Formula, System, Theory, Remark, Result
half-monolayer (2×1) phase of O in triply coordinated sites on Mo(110), "C atom (bonded to H, C and N; one of 2 alike) of intact adsorbed imidazole, θ = 0.89 nm⁻²", r2SCAN ΔSCF on r2SCAN+rVV10 geometries, "not checked against measurements; at best metastable, as a reacted form is lower", "core-level C 1s binding-energy shift (relative to C bonded to H, C and N in gaseous imidazole, a mean over 2 such atoms, after adding the adsorbate-free surface's work function) -0.35 eV; initial-state part of the C 1s shift (relative to C bonded to H, C and N in gaseous imidazole, a mean over 2 such atoms, after adding the adsorbate-free surface's work function) 2.23 eV; final-state (screening) part of the C 1s shift (relative to C bonded to H, C and N in gaseous imidazole, a mean over 2 such atoms, after adding the adsorbate-free surface's work function) -2.58 eV"
reaction Ti(N(CH3)2)2Cl2* → Ti(CH3NCH2)(N(CH3)2)Cl2* + H* on Si/Ti-terminated Ti5Si3(0001), -, optB88-vdW//rev-vdW-DF2, "the same calculation in rev-vdW-DF2 missed its lab check; the program warned about an electronic state; the barrier may be far too high, as the path may not begin at the reactant's lowest pose; it probably has a faster way to split", "forward barrier E_a,fwd, referenced to the adsorbed reactant 0.59 eV; apparent activation energy relative to the gas-phase reactant -2.87 eV"
"4H-SiC(0001), with one OH on each top Si atom", "C atom (in C6H18N3Ti; bonded to 3 H and N; one of 6 alike) of the adsorbed product of the step O-H* + Ti(NMe2)4 → O-Ti(NMe2)3* + HNMe2, coverage 1.02 per nm²", r2SCAN+rVV10, an idealized termination; the product may have lower forms, minimum C–H bond length 1.09 Å; length of the longest carbon–hydrogen bond 1.10 Å; C–N bond length 1.45 Å; vertical distance above the highest heavy atom of the adsorbate-free surface 2.8 Å
amorphous InGaZnO4 (cooled at 3 K/ps), "Zn atom (bonded to 4 O; 3.65 Å from the defect) at an O vacancy with one H 2.4 Å away (charge -1; as H on metal; the missing O was bonded to 2 Ga and 1 Zn; the metals nearest to the vacant site are Zn at 1.4 Å, Ga at 1.4 Å, Ga at 2.0 Å, Zn at 3.4 Å and Zn at 3.7 Å)", HSE06 on r2SCAN geometries, "such values missed their lab check; a learned potential made the glass; it may ionize in a larger cell; metals trap two of the electrons, and in HSE06 such forms are almost never as stable as charge +1", ⁶⁷Zn NMR quadrupolar coupling parameter C_Q 28.1 MHz
(01-12) surface of α-AlF3 at its hexacoordinate site, "reaction Al(py)* + 3 F* → Al vacancy + AlF3(py)(g) (py = pyridine) at a top Al atom (originally bonded to 6 F), 1.92 nm² surface cell", r2SCAN+rVV10, not checked against measurements; a state may be metastable, desorption energy of the volatile etch product 5.70 eV
m-zirconium(IV) oxide, "C_O-Mg_Zr complex, charge +1, spin 1/2, on the O site with 3 Zr at a mean 2.09 Å, about C1 symmetry, nucleus: O with 1 C at 1.36 Å and 2 Zr at 2.11 to 2.43 Å, 1.36 Å from the atom with the most spin", PBEsol on HSE06 geometries, this charge is never the stable one, isotropic part of the ¹⁷O hyperfine tensor -16.3 MHz; electron–nuclear dipolar coupling constant T for ¹⁷O (A∥ = A_iso + 2T) -17.6 MHz; quadrupolar coupling constant χ of oxygen-17 -6.96 MHz; site spin magnetisation (Voronoi-cell integration) 0.108 electrons
"ZnO(10-10) (wurtzite), fluorinated, 11.9 F per square nanometre", "surface F atom (bonded to Si of the adsorbate; 0.1 Å above the adsorbate-free surface's top heavy atom) beside reacted SiH2I2 (split into FH2ISi (with F from the slab, with no bond to the surface) and I (on Zn)), θ = 0.75 nm⁻²", PBEsol ΔSCF on r2SCAN+rVV10 geometries, "its lab check passed, but had no case like this; the surface is metastable, as it has a lower form; other products may be lower", binding energy E_b of the fluorine 1s level with respect to the vacuum level of the surface without adsorbates (calibrated to one measured line) 692.48 eV
amorphous SiO2 film surface carrying 4.1 fluorine atoms per nm², "ligand transfer F* + Si(CH3)3(NMe2) → NMe2* + SiF(CH3)3, which hands NMe2 to a top Si atom (originally bonded to 3 O and 1 F), 1.45 nm² surface cell", r2SCAN+rVV10, "one patch of a glass that a learned potential made; the surface is metastable, as it has a lower form", "r(N-Si) at the TS, bond formed 1.82 Å; r(Si-F) at the TS, bond formed 1.92 Å; interatomic Si-N distance in the activated complex (bond cleaved by the reaction) 2.08 Å; interatomic F-Si distance in the activated complex (bond cleaved by the reaction) 1.88 Å; ν_imag of the transition state (lower bound) 126 cm-1"